Compound, Case, Method, Remark, Result
Cu(dmap)2 adsorbed on Al-terminated θ-CuAl2(001) precovered with 2.7 C2H5 per nm², "1.83 nm² cell, dmap: 1-dimethylamino-2-propoxide", rev-vdW-DF2, the surface itself rearranges; an adsorbed state may be short-lived, Bader net charge Q_ads -2.33 e; change in surface work function after adsorption -1.28 eV; highest harmonic vibrational frequency of the adsorbate 3059 cm-1
pristine tungsten (110) substrate, "S atom (bonded to 3 O and C) of intact adsorbed MeSO3H, coverage 0.88 per nm²", r²SCAN on r²SCAN+rVV10 geometries, "at best metastable, as a reacted form is lower", "Q_Bader of S (ground state) 3.15 e; Bader charge on core-ionised S, counting the hole's positive charge 2.27 e; ΔN_Bader of the adsorbate (core-hole state minus ground state, overestimates charge transfer) 0.52"
decomposition of adsorbed CH₃C(C)(O)O to adsorbed CH₃C(O)O and adsorbed atomic carbon on the Ir(100) surface, -, RPBE//rev-vdW-DF2, not checked against measurements, "reaction energy E_rxn, non-interacting separate adsorbates -1.64 eV"
β-Ga₂O₃, "germanium incorporated on the gallium sublattice neighboring iron incorporated on the gallium sublattice, charge 0, spin 2, on the Ga site with 4 O at a mean 1.84 Å and the Ga site with 6 O at a mean 2.00 Å, about C1 symmetry, nucleus: Ge with 4 O at 1.73 to 1.78 Å, part of the defect, 3.32 Å from the atom with the most spin", HSE06, -, nuclear quadrupole coupling constant CQ of ⁷³Ge 27.3 MHz; ηQ 0.50; Voronoi spin population of the atom 0.003 electrons; local p-channel spin population (PAW-sphere projection) 0.001 electrons; Nd↑ − Nd↓ in the atom's PAW sphere 0.001 electrons
reaction cyclo[C(CHC)CCCHCH]* → cyclo[CCCCHCH]* + CHC* on Ru(10-15) precovered with 8.9 O per nm², 1.35 nm² cell, harmonic transition-state theory on r²SCAN+rVV10//rev-vdW-DF2, "the same calculation in rev-vdW-DF2 missed its lab check on clean surfaces' barriers; the layer rearranges into a higher form than its reference, and a lower one may exist; the search may have missed a lower arrangement of the layer", log10 kf(200 °C) in s⁻¹ -2.7; log10 kf(300 °C) in s⁻¹ 0.1; log10 kf(400 °C) in s⁻¹ 2.1; base-10 logarithm of the per-site reverse rate constant in s⁻¹ at 300 °C and unit coverages 7.3
gas-phase reaction Ta(CH₃O)₅ + N₂H₄ → Ta(NH₂NH)(CH₃O)₄ + CH₃OH, -, PW6B95-D3(BJ)//ωB97X-D3(BJ), the same calculation in ωB97M-V missed its lab check on transition metals' reaction enthalpies, reaction enthalpy ΔHr (298 K) 30.6 kJ mol⁻¹
gaseous SnH(OMe), name: hydrido(methoxo)tin, binary-encounter-Bethe (BEB) theory on G0W0 levels//ωB97X-D3(BJ), not checked against measurements, total electron impact ionisation cross-section at 70 eV 9.77 Å²; total electron impact ionisation cross-section at 100 eV 9.30 Å²; total electron impact ionisation cross-section at 200 eV 7.18 Å²; total electron impact ionisation cross-section at 500 eV 4.14 Å²; total electron impact ionisation cross-section at 1000 eV 2.49 Å²
perovskite BaTiO3 with 1 Sr for Ba and 1 Zr for Ti in 8 formula units, "one quasi-random cell, stress-free, space group R3m, pseudocubic axes a ≤ b ≤ c", PBEsol, not checked against measurements; includes local shifts around the defects, average a-axis polar displacement of titanium atoms 0.103 Å; b component of the average Ti polar displacement 0.103 Å; average polar displacement of Ti along c 0.103 Å